First-principles data

Cu (Fm-3m), Ti-O pair (Ti on Cu's site and interstitial O), 108-site supercell by RPBE on rescaled r²SCAN geometries (remark: not checked against measurements; only an order of magnitude, with no vibrational entropy) => log₁₀ K_pair at 100 °C (dilute-limit equilibrium ratio of pair concentration to the product of isolated-solute concentrations, all per host atom) 18.5, log₁₀ K_pair at 400 °C (dilute-limit equilibrium ratio of pair concentration to the product of isolated-solute concentrations, all per host atom) 10.6